amorphous InGaZnO4 (cooled at 3 K/ps), Zn atom (bonded to 4 O; 3.40 Å from the defect) at interstitial H (charge -1; as H on metal; nearest metals Zn at 1.6 Å, Zn at 1.9 Å, In at 2.5 Å, Zn at 2.7 Å and In at 2.8 Å); HSE06 on r2SCAN geometries (remark: such values missed their lab check; a learned potential made the glass; usually not the lowest form at this charge; includes a lasting rearrangement of the glass); ⁶⁷Zn quadrupolar coupling constant C_Q -23.9 MHz
indium zinc oxide (amorphous, 1 In per 3 Zn), Zn atom (bonded to 4 O; 3.38 Å from the defect) at an O vacancy (charge 0; the missing O was bonded to 2 In and 1 Zn; nearest metals Zn at 1.6 Å, In at 1.9 Å, In at 2.3 Å, Zn at 2.7 Å and Zn at 3.1 Å); LAK on r2SCAN geometries (remark: such values missed their lab check; a learned potential made the glass; it may ionize in a larger cell); ⁶⁷Zn quadrupolar coupling constant C_Q 46.8 MHz
amorphous indium gallium zinc oxide with an atomic ratio of In:Ga:Zn = 1:1:2, Zn atom (bonded to 4 O; to 5 O without the defect; 2.32 Å from the defect) at interstitial H (charge +1; as a hydroxyl; nearest metals Zn at 2.3 Å, Zn at 2.6 Å, Zn at 2.6 Å, In at 2.7 Å and In at 2.8 Å); HSE06 on r2SCAN geometries (remark: such values missed their lab check; a learned potential made the glass; the sign means little, as η is near 1); ⁶⁷Zn quadrupolar coupling constant C_Q -32.1 MHz
amorphous indium gallium zinc oxide with an atomic ratio of In:Ga:Zn = 1:1:4, Zn atom (bonded to 4 O; 3.87 Å from the defect) (the lower in coupling of 2 such) at an O vacancy holding two H (charge 0; as two H on metals; the missing O was bonded to 1 Ga and 2 Zn; nearest metals Zn at 1.8 Å, Zn at 1.9 Å, Ga at 2.4 Å, Zn at 3.3 Å and Ga at 3.3 Å); HSE06 on r2SCAN geometries (remark: such values missed their lab check; a learned potential made the glass; the sign means little, as η is near 1); ⁶⁷Zn quadrupolar coupling constant C_Q -22.6 MHz
amorphous In-Zn oxide (In:Zn = 1:2), Zn atom (bonded to 3 O at 1.84 to 1.92 Å), defect-free, quenched sample 1; HSE06 on r2SCAN geometries (remark: such values missed their lab check; a learned potential made the glass); ⁶⁷Zn quadrupolar coupling constant C_Q 58.7 MHz
gallium zinc oxide (amorphous, 1 Ga per 5 Zn), Zn atom (bonded to 4 O; 3.42 Å from the defect) at an O vacancy (charge 0; the missing O was bonded to 4 Zn; nearest metals Zn at 1.5 Å, Zn at 1.7 Å, Zn at 2.0 Å, Zn at 2.1 Å and Zn at 2.8 Å); HSE06 on r2SCAN geometries (remark: such values missed their lab check; a learned potential made the glass); ⁶⁷Zn quadrupolar coupling constant C_Q -23.5 MHz
amorphous indium gallium zinc oxide with an atomic ratio of In:Ga:Zn = 1:3:2, Zn atom (bonded to 5 O; 2.72 Å from the defect) at interstitial H (charge -1; as a hydroxyl; nearest metals Zn at 2.4 Å, In at 2.7 Å, Ga at 2.7 Å, Zn at 2.7 Å and In at 2.8 Å); LAK on r2SCAN geometries (remark: such values missed their lab check; a learned potential made the glass; metals trap two of the electrons, and in HSE06 such forms are almost never as stable as charge +1; includes a lasting rearrangement of the glass); ⁶⁷Zn quadrupolar coupling constant C_Q -27.5 MHz